Relaxed structures from a DFT study of these cases:
- an N vacancy with added 2 H near the interface of Si3N4 on the polar faces of GaN
- an N vacancy near the interface of Si3N4 on the polar faces of GaN

They can include metastable forms and reference structures, such as a clean host or a free molecule. Learned potentials proposed many of the starting structures, and made any amorphous part.

A periodic cell (Ga75H23N145Si50, charge -1), relaxed in HSE06:
293
Lattice="11.4786 0 0 -0.4415 11.4701 0 -0.2932 -0.2245 23.9293" pbc="T T T"
H 7.17 10.327 0.027
N 10.153 1.208 0.444
N 0.023 6.603 0.541
N 9.176 4.38 0.684
N 6.12 4.966 0.747
N 6.98 1.955 0.809
N 3.828 2.699 0.834
N 0.753 3.542 0.832
N 2.152 8.848 0.831
N 10.524 9.62 0.781
N 4.299 11.078 0.791
N 1.673 0.42 0.859
N 3.044 5.768 0.869
N 8.29 7.344 0.919
N 5.249 8.068 0.888
N 7.396 10.396 1.007
Ga 8.726 2.485 1.248
Ga 10.12 7.824 1.341
Ga 9.213 10.958 1.308
Ga 0.387 1.665 1.364
Ga 5.679 3.166 1.405
Ga 10.942 4.856 1.41
Ga 7.833 5.547 1.444
Ga 4.742 6.25 1.405
Ga 1.77 7.02 1.362
Ga 0.824 10.171 1.387
Ga 6.516 0.27 1.464
Ga 3.362 0.891 1.454
Ga 2.571 4.075 1.453
Ga 3.902 9.327 1.493
Ga 6.983 8.606 1.55
N 0.33 1.752 3.333
N 8.771 2.516 3.262
N 10.945 4.84 3.327
N 1.67 7.096 3.342
N 10.082 7.849 3.3
N 9.192 10.944 3.285
N 6.51 0.209 3.406
N 3.454 0.959 3.4
N 5.632 3.274 3.361
N 2.549 4.012 3.394
N 7.851 5.556 3.366
N 4.793 6.326 3.376
N 3.887 9.372 3.406
N 0.79 10.128 3.357
N 6.977 8.62 3.452
Ga 1.658 0.461 3.975
Ga 10.06 1.248 3.976
Ga 6.987 2.012 3.96
Ga 3.879 2.75 4.021
Ga 0.782 3.525 3.988
Ga 9.188 4.279 3.977
Ga 6.079 5.042 4.021
Ga 3.002 5.816 3.978
Ga -0.074 6.609 4.008
Ga 8.324 7.342 4.006
Ga 2.1 8.867 4.014
Ga 10.501 9.653 3.962
Ga 7.428 10.434 4.001
Ga 5.205 8.093 4.054
Ga 4.319 11.167 4.052
N 1.654 0.488 5.94
N 10.046 1.256 5.928
N 6.97 2.021 5.925
N 0.781 3.553 5.936
N 9.184 4.304 5.925
N 2.989 5.836 5.941
N -0.096 6.61 5.95
N 8.305 7.37 5.942
N 10.486 9.668 5.914
N 7.411 10.438 5.946
N 3.873 2.781 5.964
N 6.08 5.066 5.961
N 5.193 8.126 5.982
N 2.102 8.897 5.954
N 4.312 11.187 5.986
Ga 6.525 0.243 6.596
Ga 3.421 1.003 6.598
Ga 0.334 1.774 6.579
Ga 8.721 2.526 6.586
Ga 5.639 3.278 6.604
Ga 2.548 4.057 6.603
Ga 10.947 4.822 6.592
Ga 7.853 5.583 6.564
Ga 4.746 6.338 6.605
Ga 1.679 7.115 6.597
Ga 10.064 7.896 6.586
Ga 6.967 8.65 6.578
Ga 3.861 9.404 6.61
Ga 0.772 10.172 6.584
Ga 9.173 10.944 6.581
N 6.506 0.25 8.549
N 3.418 1.026 8.535
N 0.322 1.804 8.525
N 8.705 2.548 8.534
N 10.953 4.845 8.541
N 7.847 5.611 8.493
N 4.737 6.359 8.544
N 1.675 7.142 8.537
N 10.057 7.924 8.526
N 6.95 8.667 8.519
N 3.849 9.415 8.544
N 0.762 10.181 8.534
N 9.157 10.961 8.523
N 5.628 3.295 8.55
N 2.546 4.072 8.558
Ga 1.645 0.512 9.147
Ga 9.166 4.346 9.136
Ga 8.286 7.395 9.134
Ga 10.04 1.275 9.162
Ga 6.94 2.029 9.22
Ga 3.863 2.799 9.241
Ga 0.797 3.567 9.229
Ga 6.083 5.091 9.153
Ga 2.97 5.856 9.221
Ga -0.09 6.652 9.155
Ga 5.183 8.149 9.168
Ga 2.091 8.922 9.217
Ga 10.474 9.711 9.206
Ga 7.394 10.445 9.174
Ga 4.278 11.202 9.175
N 1.614 0.53 11.044
N 10.014 1.288 11.095
N 9.169 4.387 11.063
N 6.096 5.117 11.067
N -0.084 6.699 11.082
N 8.293 7.425 11.054
N 5.181 8.163 11.112
N 7.378 10.445 11.125
N 4.238 11.179 11.102
N 6.934 2.018 11.19
N 3.862 2.804 11.195
N 0.797 3.595 11.216
N 2.952 5.887 11.165
N 2.081 8.95 11.183
N 10.434 9.759 11.18
Ga 8.728 2.599 11.697
Ga 10.941 4.921 11.662
Ga 7.83 5.663 11.72
Ga 4.751 6.359 11.729
Ga 10.045 7.944 11.735
Ga 6.956 8.652 11.729
Ga 6.43 0.197 11.752
Ga 3.357 0.994 11.802
Ga 0.313 1.77 11.779
Ga 5.634 3.35 11.838
Ga 3.865 9.401 11.799
Ga 0.749 10.266 11.788
Ga 9.083 11.034 11.8
Ga 2.582 4.11 11.941
Ga 1.648 7.173 11.858
H 3.165 0.734 13.325
H 0.271 1.512 13.317
H 0.721 10.382 13.386
N 9.023 2.904 13.543
N 10.836 5.218 13.615
N 8.106 5.749 13.648
N 4.797 6.38 13.628
N 9.962 7.825 13.639
N 6.983 8.333 13.64
N 5.734 11.124 13.559
N 5.738 3.776 13.674
N 2.941 4.335 13.813
H 6.621 4.259 13.823
N 1.352 7.361 13.791
N 9.114 -0.114 13.882
N 3.947 8.89 13.872
H 4.793 1.858 13.964
H 0.033 4.554 14.019
Si 9.189 4.53 14.088
Si 8.38 7.395 14.173
Si 5.422 7.788 14.244
H 4.167 9.834 14.21
Si 4.557 4.828 14.305
Si -0.236 6.879 14.294
H 0.517 2.587 14.425
H 9.451 10.869 14.366
Si 5.635 0.925 14.645
Si 7.076 10.955 14.594
Si 8.874 1.616 14.657
Si 2.379 8.384 14.745
N 7.304 1.196 15.187
N 0.621 3.293 15.156
Si 2.239 3.841 15.274
Si 1.099 10.307 15.327
N 1.654 0.571 15.471
N 9.265 4.221 15.743
N 10.831 10.42 15.688
N 10.184 1.689 15.829
N 3.406 2.636 15.827
N 5.706 7.626 15.942
N 8.485 7.774 15.894
N 4.691 0.224 16
N -0.373 6.748 16.043
N 6.686 10.095 16.012
Si 10.673 3.325 16.149
N 4.657 4.828 16.073
Si -0.003 0.628 16.18
Si 3.087 1.065 16.289
H 9.129 4.988 16.386
N 1.952 5.169 16.437
N 2.854 7.902 16.354
Si 7.076 8.503 16.502
Si 4.566 3.294 16.916
Si 9.827 7.527 16.932
H 6.421 1.948 17.034
Si 4.442 7.82 17.017
Si 5.329 10.724 17.011
N 1.388 9.981 17.121
Si 3.45 5.334 17.234
Si 0.5 5.671 17.168
Si -0.279 10.104 17.358
N 11.079 4.121 17.602
N 5.703 2.276 17.681
N 4.332 9.442 17.673
Si 2.59 9.063 17.754
N 2.596 1.285 17.916
H 6.834 5.992 17.866
N -0.145 0.237 17.958
N 10.334 8.839 17.983
N 9.426 6.361 18.114
N 6.879 0.048 18.224
N 3.544 3.917 18.189
N 4.131 6.582 18.186
N 7.125 8.68 18.214
H 2.079 0.525 18.327
N 0.633 6.664 18.62
H 8.749 2.066 18.659
Si 7.954 5.926 18.818
Si 2.709 2.655 18.917
Si 7.403 10.287 18.921
Si 10.076 3.815 19.034
Si 5.906 1.219 19.148
N 9.659 2.135 19.104
N 8.371 4.356 19.348
Si 10.391 0.617 19.382
Si 10.592 6.438 19.397
N 2.17 8.732 19.457
N 9.01 10.603 19.526
Si 10.135 9.225 19.671
Si 6.523 8.049 19.771
Si 4.307 6.192 19.884
N 4.995 -0.144 19.976
N 1.344 2.956 19.966
Si 1.626 7.166 19.991
N 3.855 2.208 20.098
N 10.948 4.889 20.078
N 5.456 4.828 20.211
N 2.587 5.763 20.312
N 7.522 6.778 20.28
N 9.922 7.699 20.347
N 4.926 7.845 20.347
N 6.418 2.411 20.364
Si 7.127 3.977 20.444
N 6.66 9.682 20.354
N 2.159 0.243 20.526
Si 1.145 4.573 20.618
N -0.006 9.821 20.63
Si 1.742 9.985 20.637
Si 3.791 0.664 20.808
Si 4.916 3.285 20.759
Si 4.804 9.674 20.837
Si 1.149 1.536 21.049
N 11.006 0.884 21.126
H -0.362 10.659 21.107
Si 8.713 7.301 21.488
H 0.179 8.155 21.524
N 0.713 7.288 21.583
N 3.165 9.833 21.726
Si 7.287 10.028 21.942
N 8.39 0.215 22.161
N 7.368 4.238 22.181
N 0.777 4.765 22.326
N 8.22 8.673 22.342
N 4.517 3.579 22.408
N 9.556 5.957 22.37
N 5.555 10.105 22.434
H 7.587 0.758 22.491
N 4.087 0.899 22.481
Si 9.82 1.207 22.494
N 1.676 2.246 22.54
N 10.12 2.977 22.524
H 5.494 6.074 22.544
Si -0.161 6.17 22.655
Si 8.971 4.339 22.84
Si 5.785 4.678 22.922
Si 3.425 2.362 23.045
Si 0.376 3.294 23.041
Si 4.073 10.796 22.976
H 1.921 8.626 23.741
H 10.16 9.376 23.692
H 7.947 7.296 23.841
H 4.992 7.903 23.8

A periodic cell (Ga75H23N145Si50, charge -2, net moment 1 μB), relaxed in HSE06:
293
Lattice="11.4786 0 0 -0.4415 11.4701 0 -0.2932 -0.2245 23.9293" pbc="T T T"
H 7.167 10.323 0.026
N 10.158 1.202 0.431
N 0.026 6.604 0.529
N 9.174 4.38 0.676
N 6.119 4.963 0.746
N 6.975 1.954 0.8
N 3.824 2.699 0.83
N 0.751 3.541 0.826
N 2.151 8.847 0.831
N 10.522 9.618 0.781
N 4.298 11.076 0.788
N 1.674 0.418 0.854
N 3.044 5.767 0.863
N 8.287 7.345 0.914
N 5.246 8.066 0.888
N 7.393 10.394 1.006
Ga 8.724 2.477 1.254
Ga 10.12 7.821 1.342
Ga 9.212 10.96 1.312
Ga 0.382 1.661 1.363
Ga 5.677 3.162 1.409
Ga 10.939 4.855 1.411
Ga 7.835 5.548 1.445
Ga 4.74 6.249 1.409
Ga 1.768 7.019 1.363
Ga 0.82 10.171 1.39
Ga 6.517 0.271 1.468
Ga 3.36 0.89 1.458
Ga 2.567 4.075 1.454
Ga 3.9 9.326 1.495
Ga 6.981 8.605 1.554
N 0.328 1.75 3.333
N 8.763 2.518 3.268
N 10.942 4.838 3.329
N 1.668 7.095 3.342
N 10.08 7.849 3.302
N 9.189 10.943 3.29
N 6.506 0.21 3.409
N 3.451 0.959 3.403
N 5.627 3.273 3.363
N 2.545 4.012 3.395
N 7.848 5.558 3.367
N 4.79 6.324 3.379
N 3.884 9.371 3.408
N 0.787 10.127 3.36
N 6.973 8.62 3.455
Ga 1.654 0.46 3.979
Ga 10.055 1.249 3.976
Ga 6.984 2.013 3.969
Ga 3.875 2.75 4.024
Ga 0.777 3.523 3.992
Ga 9.184 4.279 3.983
Ga 6.078 5.041 4.024
Ga 2.998 5.815 3.982
Ga -0.078 6.607 4.009
Ga 8.323 7.344 4.01
Ga 2.097 8.866 4.016
Ga 10.497 9.652 3.967
Ga 7.426 10.435 4.007
Ga 5.202 8.092 4.057
Ga 4.317 11.166 4.055
N 1.654 0.487 5.947
N 10.045 1.256 5.934
N 6.965 2.02 5.936
N 0.781 3.551 5.943
N 9.182 4.305 5.935
N 2.988 5.834 5.947
N 8.302 7.369 5.949
N 10.486 9.667 5.923
N 3.871 2.781 5.969
N 6.078 5.065 5.967
N -0.096 6.609 5.954
N 5.191 8.126 5.988
N 2.102 8.896 5.959
N 7.408 10.437 5.955
N 4.31 11.186 5.992
Ga 6.522 0.243 6.602
Ga 3.419 1.003 6.601
Ga 0.332 1.773 6.582
Ga 8.72 2.526 6.588
Ga 5.636 3.278 6.609
Ga 2.546 4.056 6.607
Ga 10.946 4.821 6.594
Ga 7.851 5.582 6.568
Ga 4.744 6.337 6.608
Ga 1.677 7.114 6.598
Ga 10.062 7.894 6.588
Ga 6.965 8.649 6.582
Ga 3.859 9.403 6.613
Ga 0.771 10.172 6.588
Ga 9.172 10.944 6.583
N 3.417 1.027 8.543
N 0.321 1.803 8.534
N 8.702 2.548 8.542
N 10.952 4.845 8.55
N 7.843 5.611 8.502
N 1.674 7.142 8.544
N 10.055 7.924 8.533
N 6.948 8.666 8.527
N 0.762 10.182 8.544
N 9.155 10.961 8.531
N 6.503 0.249 8.559
N 5.625 3.296 8.56
N 2.545 4.071 8.568
N 4.734 6.359 8.552
N 3.847 9.415 8.551
Ga 9.165 4.346 9.137
Ga 8.285 7.395 9.136
Ga 1.644 0.512 9.151
Ga 10.038 1.275 9.164
Ga 6.939 2.03 9.222
Ga 3.862 2.798 9.246
Ga 0.795 3.566 9.232
Ga 6.081 5.091 9.156
Ga 2.968 5.856 9.223
Ga -0.091 6.652 9.156
Ga 5.182 8.149 9.17
Ga 2.09 8.922 9.219
Ga 10.473 9.71 9.207
Ga 7.392 10.446 9.175
Ga 4.276 11.202 9.178
N 1.615 0.53 11.052
N 10.014 1.288 11.101
N 9.168 4.388 11.069
N 6.094 5.117 11.073
N -0.084 6.699 11.087
N 8.293 7.425 11.06
N 5.182 8.162 11.117
N 7.377 10.445 11.131
N 4.237 11.178 11.109
N 6.933 2.018 11.198
N 3.862 2.802 11.204
N 0.797 3.594 11.225
N 2.952 5.886 11.17
N 2.081 8.95 11.191
N 10.435 9.76 11.187
Ga 8.727 2.599 11.697
Ga 10.941 4.921 11.661
Ga 7.829 5.663 11.72
Ga 4.75 6.359 11.73
Ga 10.045 7.944 11.735
Ga 6.956 8.652 11.729
Ga 6.43 0.196 11.752
Ga 3.358 0.993 11.807
Ga 0.312 1.77 11.782
Ga 5.634 3.35 11.841
Ga 3.864 9.401 11.798
Ga 0.749 10.266 11.789
Ga 9.083 11.033 11.798
Ga 2.582 4.11 11.941
Ga 1.648 7.172 11.859
H 3.171 0.728 13.332
H 0.268 1.513 13.322
H 0.726 10.386 13.394
N 9.022 2.905 13.545
N 10.835 5.218 13.618
N 4.798 6.382 13.63
N 9.963 7.825 13.642
N 6.985 8.334 13.644
N 5.735 11.124 13.563
N 5.74 3.777 13.679
N 8.105 5.75 13.652
N 2.943 4.338 13.815
H 6.622 4.263 13.825
N 1.353 7.36 13.794
N 9.113 -0.113 13.887
N 3.949 8.889 13.876
H 4.797 1.86 13.965
H 0.033 4.555 14.019
Si 9.188 4.53 14.089
Si 8.381 7.395 14.174
Si 5.424 7.789 14.244
H 4.168 9.834 14.212
Si 4.558 4.83 14.305
Si -0.235 6.879 14.293
H 0.519 2.589 14.421
H 9.452 10.87 14.368
Si 5.636 0.925 14.645
Si 7.077 10.956 14.595
Si 8.874 1.615 14.656
Si 2.381 8.383 14.745
N 7.304 1.197 15.189
N 0.623 3.293 15.155
Si 2.241 3.842 15.273
Si 1.102 10.309 15.313
N 1.657 0.572 15.466
N 9.265 4.22 15.745
N 10.835 10.42 15.679
N 10.187 1.689 15.825
N 3.408 2.637 15.825
N 5.708 7.627 15.943
N 8.486 7.775 15.895
N 4.691 0.225 15.999
N -0.372 6.748 16.042
N 6.687 10.096 16.013
Si 10.675 3.324 16.147
N 4.66 4.83 16.073
Si 0 0.628 16.173
Si 3.088 1.066 16.285
H 9.134 4.989 16.387
N 1.954 5.169 16.436
N 2.855 7.901 16.354
Si 7.078 8.503 16.502
Si 4.569 3.296 16.913
Si 9.83 7.527 16.931
H 6.425 1.95 17.03
Si 4.443 7.821 17.017
Si 5.331 10.726 17.011
N 1.391 9.983 17.113
Si 3.452 5.335 17.232
Si 0.501 5.672 17.166
Si -0.275 10.104 17.349
N 11.082 4.123 17.597
N 5.706 2.279 17.676
N 4.333 9.444 17.669
Si 2.59 9.064 17.751
N -0.142 0.238 17.946
N 2.597 1.286 17.91
H 6.84 5.993 17.86
N 10.338 8.841 17.977
N 9.43 6.361 18.113
N 6.878 0.051 18.221
N 3.548 3.918 18.185
N 4.134 6.583 18.184
N 7.127 8.682 18.212
H 2.081 0.527 18.324
N 0.635 6.665 18.615
H 8.744 2.071 18.65
Si 7.957 5.928 18.816
Si 2.715 2.655 18.913
Si 7.403 10.29 18.919
Si 10.077 3.817 19.029
Si 5.902 1.223 19.147
N 9.659 2.137 19.083
N 8.373 4.357 19.343
Si 10.395 0.622 19.371
Si 10.596 6.439 19.397
N 2.172 8.733 19.451
N 9.012 10.607 19.513
Si 10.136 9.229 19.666
Si 6.527 8.051 19.771
Si 4.311 6.192 19.882
N 4.997 -0.146 19.97
N 1.354 2.959 19.959
Si 1.629 7.166 19.986
N 3.871 2.202 20.082
N 10.952 4.889 20.07
N 5.458 4.827 20.201
N 2.591 5.764 20.306
N 7.524 6.779 20.276
N 9.922 7.703 20.34
N 4.929 7.845 20.343
N 6.423 2.412 20.36
Si 7.129 3.979 20.443
N 6.662 9.685 20.35
N 2.163 0.244 20.516
Si 1.149 4.573 20.616
N -0.004 9.824 20.623
Si 1.743 9.987 20.632
Si 3.794 0.662 20.804
Si 4.92 3.285 20.757
Si 4.806 9.677 20.835
Si 1.15 1.537 21.038
N 11.011 0.888 21.099
H -0.359 10.665 21.095
Si 8.717 7.302 21.486
H 0.181 8.151 21.516
N 0.714 7.285 21.569
N 3.165 9.835 21.719
Si 7.288 10.033 21.941
N 8.392 0.217 22.147
N 7.368 4.241 22.175
N 0.778 4.762 22.319
N 8.22 8.675 22.332
N 4.515 3.578 22.401
N 9.558 5.956 22.358
N 5.554 10.107 22.427
H 7.592 0.764 22.481
N 4.088 0.899 22.475
Si 9.833 1.196 22.495
N 1.677 2.245 22.528
N 10.121 2.976 22.512
H 5.49 6.067 22.538
Si -0.159 6.169 22.653
Si 8.972 4.336 22.837
Si 5.784 4.673 22.926
Si 3.422 2.361 23.044
Si 0.373 3.29 23.037
Si 4.072 10.797 22.977
H 1.919 8.627 23.741
H 10.163 9.382 23.691
H 7.942 7.296 23.836
H 4.989 7.9 23.8
